{"formula": "Ni(PF3)4 adsorbed on (111)-oriented, Ni/Si-terminated NiSi after predeposition of 7.8 Ni atoms per nm²", "case": "slab cell with a surface area of 1.54 nm²", "xc": "rev-vdW-DF2", "remark": "an adsorbed state may be short-lived", "minimum Ni(ads)-Ni(surf) bond distance [angstrom]": 2.63, "closest P(ads)–Ni(surf) contact [angstrom]": 2.13, "longest Ni–P bond in the adsorbed species [angstrom]": 2.46, "longest F–P bond in the adsorbed species [angstrom]": 1.63}